DFT results

crystal & system & theory & remark & result \\
\hline
H$_{3}$O⁺-mediated Si–N hydrolysis in the SiN_x cluster model SiF$_{3}$-N(SiH$_{3}$)$_{2}$ in aqueous acid & 6 further explicit waters, etchant at 1 mol/L, associative path & ωB97M-V/SMD//B3LYP-D4 & this method missed its lab check; probably too high, as the hydronium must stay beside the bond & E$_{el}$(reactant complex) − E$_{el}$(separated reactants) -27.6 kJ/mol; ΔE$_{elec}$ of TS1 (Si-O formation) vs. separated reactants -23.9 kJ/mol; ΔE$_{elec}$ of the first intermediate (adduct) vs. separated reactants -48.9 kJ/mol; relative electronic energy of TS2 (H transfer, separated reactants as zero) -44.3 kJ/mol; electronic energy of the addition intermediate Int2 relative to the separated-reactant asymptote -53.7 kJ/mol; ΔE$_{el}$ of the H-transfer transition state TS3 vs. separated reactants -30.0 kJ/mol \\
reaction in which H$_{2}$O$_{2}$ in water oxidizes the indium–phosphorus bond of the InP model cluster In(OH)$_{2}$(H$_{2}$O)-PH$_{2}$ & 2 further explicit waters, etchant at 1 mol/L, multistep oxidation & ωB97M-V/SMD//B3LYP-D4 & this method missed its lab check; includes the metal's uptake of water; the metal may hold too few waters & E$_{el}$(reactant complex) − E$_{el}$(separated reactants) -77.1 kJ/mol; electronic energy of the first intermediate relative to the separated reactants (with the bond whole and no new group other than water on the metal after the oxidant has split) -388.6 kJ/mol; electronic energy of the second intermediate relative to the separated reactants (with the bond whole and a new group other than water on the metal after the oxidant has split) -387.8 kJ/mol; third transition-state electronic energy for 2 hydrogen transfers, referenced to infinitely separated reactants -350.2 kJ/mol; electronic energy of the third intermediate relative to the separated reactants (with the bond whole and a new group other than water on the metal after the oxidant has split) -386.7 kJ/mol; electronic energy of the fourth transition state relative to the separated reactants (In-O forms) -368.6 kJ/mol \\